First-principles data

Ge₂Te₃ (P3̄1m), 2D form, layer count 2; r²SCAN+SOC; electron work function 5.03 eV